Simulation summary

CsTl3Br4 in Pm-3m, temperature: 600, bands: hse06, doping: 21 by Boltzmann transport with scattering in proportion to the density of states (r2SCAN's bands fitted to HSE06's, with spin-orbit coupling) -> p-type Seebeck coefficient S (p = 10²¹ cm⁻³, T = 600 K, τ⁻¹ ∝ DOS) 12 μV K⁻¹
stannite Cu2ZnSiS4 in I-42m, temperature: 600, bands: hse06, doping: 21 by Boltzmann transport with scattering in proportion to the density of states (r2SCAN's bands fitted to HSE06's, with spin-orbit coupling) -> p-type Seebeck coefficient S (p = 10²¹ cm⁻³, T = 600 K, τ⁻¹ ∝ DOS) 61 μV K⁻¹
Cu2CdSiS4 in I-42m, temperature: 600, doping: 21 by scattering in proportion to the density of states in r2SCAN with spin-orbit coupling -> p-type Seebeck coefficient S (p = 10²¹ cm⁻³, T = 600 K, τ⁻¹ ∝ DOS) 97 μV K⁻¹
Cs2HgCdBr6 in Fm-3m, temperature: 600, bands: hse06, doping: 21 by Boltzmann transport with scattering in proportion to the density of states (r2SCAN's bands fitted to HSE06's, with spin-orbit coupling) -> p-type Seebeck coefficient S (p = 10²¹ cm⁻³, T = 600 K, τ⁻¹ ∝ DOS) 77 μV K⁻¹
Cu4Ge3O8 in R-3m, temperature: 600, doping: 21 by scattering in proportion to the density of states in r2SCAN with spin-orbit coupling -> p-type Seebeck coefficient S (p = 10²¹ cm⁻³, T = 600 K, τ⁻¹ ∝ DOS) 163 μV K⁻¹
ZnGaAlSiN4 in I-4, temperature: 600, bands: hse06, doping: 21 by Boltzmann transport with scattering in proportion to the density of states (r2SCAN's bands fitted to HSE06's, with spin-orbit coupling) -> p-type Seebeck coefficient S (p = 10²¹ cm⁻³, T = 600 K, τ⁻¹ ∝ DOS) 82 μV K⁻¹
Ag3PSe4 in C2, temperature: 600, bands: hse06, doping: 21 by Boltzmann transport with scattering in proportion to the density of states (r2SCAN's bands fitted to HSE06's, with spin-orbit coupling) -> p-type Seebeck coefficient S (p = 10²¹ cm⁻³, T = 600 K, τ⁻¹ ∝ DOS) 104 μV K⁻¹
CsCdBr2Cl in P4/mmm, temperature: 600, bands: hse06, doping: 21 by Boltzmann transport with scattering in proportion to the density of states (r2SCAN's bands fitted to HSE06's, with spin-orbit coupling) -> p-type Seebeck coefficient S (p = 10²¹ cm⁻³, T = 600 K, τ⁻¹ ∝ DOS) 43 μV K⁻¹